DFT results

the (11$\bar{2}$0) rhombohedral Pd$_{3}$Au$_{2}$In$_{2}$Sn surface (R3m, No. 160) (film thickness 8.8 Å) was studied in r2SCAN meta-GGA (remark: doubtful: it includes the strain energy of another functional's geometry), where its surface energy equals 0.80 J/m².
Within BEEF-vdW, the (100) surface of GeS2 (Fdd2) (9.2 Å film) (remark: doubtful: it includes the strain energy of another functional's geometry) is found to have a surface energy of 0.41 J/m².
the (010) orthorhombic Mg$_{5}$VRh$_{6}$ surface (Cmmm, No. 65) (film thickness 12.9 Å) was studied in rev-vdW-DF2 (remark: doubtful: it includes the strain energy of another functional's geometry), where its surface energy equals 1.61 J/m².
The (110) surface of BaAs2Te2Se6 (P-1) (4.3 Å film) was studied in r2SCAN meta-GGA, where its surface energy equals 0.16 J/m².
the (010) orthorhombic WMoGeSi$_{3}$ surface (Cmcm, No. 63) (film thickness 4.0 Å) was studied in HISS (remark: doubtful: it includes the strain energy of another functional's geometry), where its surface energy equals 2.51 J/m².
The (010) surface of Al2BAs3 (Imm2) (17.1 Å film) was studied in r2SCAN meta-GGA, where its surface energy equals 1.09 J/m².
the (11$\bar{2}$0) trigonal InAlNSb surface (P3m1, No. 156) (film thickness 5.8 Å) was studied in vdW-DF-cx, where its surface energy equals 0.56 J/m².
Within SOGGA, the (100) monoclinic In$_{2}$AlAs$_{3}$ surface (C2, No. 5) (film thickness 12.6 Å) (remark: doubtful: it includes the strain energy of another functional's geometry) is found to have a surface energy of 0.68 J/m².